Computed values

crystal, symmetry, system, theory, remark, result
gaseous SFCl, -, name: chlorofluorosulfur, binary-encounter-Bethe (BEB) theory on Hartree-Fock orbitals with an ωB97M-V threshold, -, total electron-impact ionization cross section at the peak 7.00 Å²
orthorhombic TiSi2, Cmcm, "one O atom captured by the Ti monovacancy, O next to 3 Si, including the vacancy's formation, O taken from H2O with release of H2, removed Ti referred to the pure element", RPBE on rescaled r2SCAN geometries, not checked against measurements, solution energy without ZPE correction 3.72 eV; heat of solution with the ZPE correction calculated in r2SCAN 3.51 eV
pristine tantalum (110) substrate, -, "surface Ta atom (bonded to 10 Ta, and to C of the adsorbate; 0.1 Å above the adsorbate-free surface's top heavy atom) beside reacted acetic acid (split into C2H3O (on Ta) and OH (on Ta)), coverage 0.81 per nm²", r2SCAN+rVV10, other products may be lower, smallest bonded Ta–Ta distance 2.77 Å; maximum bond distance r_max(Ta–Ta) 3.44 Å; Ta–C(ads) bond length 2.29 Å
amorphous indium gallium zinc oxide with an atomic ratio of In:Ga:Zn = 1:4:1, -, "O atom (bonded to 3 Ga; 2.73 Å from the defect) at interstitial H (charge -1; as H on metal; nearest metals Ga at 1.6 Å, Ga at 1.7 Å, Ga at 2.9 Å, Ga at 3.1 Å and Ga at 3.2 Å)", LAK on r2SCAN geometries, such values missed their lab check; a learned potential made the glass; usually not the lowest form at this charge, NQCC C_Q for ¹⁷O 4.20 MHz
SiF4 adsorbed on the Si-terminated (112) surface of tetragonal MoSi2, -, -, optB88-vdW//rev-vdW-DF2, the same calculation in rev-vdW-DF2 missed its lab check, "energy of adsorption (negative = exothermic) -0.29 eV; formation energy (gas-phase references: HF, SiH4, H2) -5.65 eV"
amorphous ternary oxide containing indium and zinc in a mole ratio of 1 to 3, -, "O atom (bonded to 2 In and 2 Zn; 3.13 Å from the defect) at an O vacancy (charge +2; the missing O was bonded to 4 In; nearest metals In at 2.2 Å, In at 2.5 Å, In at 2.6 Å, In at 2.6 Å and Zn at 2.9 Å)", LAK on r2SCAN geometries, such values missed their lab check; a learned potential made the glass, NQCC C_Q for ¹⁷O 2.51 MHz
bromellite (BeO), -, "oxygen–beryllium divacancy (V_O–V_Be), charge -2, atom: Be with 4 O at 1.54 to 1.71 Å, 2.6 Å from the defect", HSE06 ΔSCF on r2SCAN geometries, "such values missed their lab check, which had only other elements", binding-energy shift of the Be 1s photoemission peak from its position in the defect-free material -1.60 eV
monoclinic HfZrO4, Pc, "Ga at the Hf position, polar orthorhombic phase, Hf and Zr in alternate (001) planes, charge 0, spin 1/2, about C1 symmetry, nucleus: Hf with 7 O at 2.03 to 2.28 Å, 4.7 Å from the atom with the most spin", PBEsol on HSE06 geometries, "a lower, rearranged state exists", spin density integrated over the atom's Voronoi cell 0.001 electrons
gaseous OsO3(SiH3)(OH), -, -, ωB97X-D3(BJ), "a species has a lower, rearranged form", dipole moment 2.57 D
"H-terminated Si(100)-(2×1), one H per surface dimer atom", -, "SiH2I2 adsorbed, 1.18 nm² cell", rev-vdW-DF2//r2SCAN+rVV10, not checked against measurements, "adsorption energy of the intact molecule, negative when bound -0.38 eV"
cyclo[C(CH2CH3)CH(O)CHCHCHCH]* + O* → cyclo[C(CH2CH2)CH(O)CHCHCHCH]* + OH* on Ru(10-11), -, -, RPBE//rev-vdW-DF2, not checked against measurements, reaction energy with each species adsorbed separately 0.64 eV
CH2CO_ads on iridium (111), -, -, r2SCAN+rVV10//rev-vdW-DF2, the same calculation in rev-vdW-DF2 missed its lab check on binding energies, harmonic free energy of adsorption at 10 Pa and 200 °C -0.78 eV; harmonic free energy of adsorption at 10 Pa and 300 °C -0.50 eV; harmonic free energy of adsorption at 10 Pa and 400 °C -0.22 eV
"hexafluorobutadiene adsorbed on hydroxylated monoclinic ZrO2(-111), with 4.5 bridging OH per nm²", -, "coverage 0.75 per nm², intact", HSE06-D3//r2SCAN+rVV10, not checked against measurements, "adsorption energy, defined as E(adsorbate/surface) − E(surface) − E(free adsorbate) -1.27 eV"
the aqueous cleavage of the Ge-Te bond of GeH2(OH)-TeGeH3 (a cluster model of GeTe) by HBr, -, "3 further explicit waters, etchant at 1 mol/L, its parts already together, direct path with no adduct", PBE0-D3(BJ)/SMD//B3LYP-D4, this method missed its lab check; the vibrations don't confirm a saddle, Δ‡G at 25 °C (greatest increase from the reactants or any preceding local minimum) 58.2 kJ mol⁻¹; log10 of the Eyring rate constant per bond (s⁻¹) at 25 °C and 1 M preassociated etchant 2.6
Cu(111) with 1.1 Cl per nm² on its terrace, -, "etch step *CuCl + *Cl → CuCl2(g) (the Cu is an adatom, and takes Cl from the terrace), 0.88 nm² cell", rev-vdW-DF2//r2SCAN+rVV10, not checked against measurements, surface reaction energy before product desorption -0.17 eV
Zr single atom on free-standing 1L 1H-MoS2 with three S column vacancies about one ring, -, -, RPBE on r2SCAN+rVV10 geometries, not checked against measurements; assumes that the spin changes freely; leaving the opening costs more, penetration barrier through the sheet from the landing site 2.78 eV